Calculated properties

r²SCAN run on Sc10As3Se3 (space group P-62m) finished: formation energy = -1.2 eV atom⁻¹
r²SCAN run on MgNi4O5(O2)2 (space group P2/c, No. 13) finished: largest site-resolved magnetic moment = 1.62 μB, magnetization = 0.00 T, E(lowest non-FM order) − E(FM) = -9 meV per magnetic atom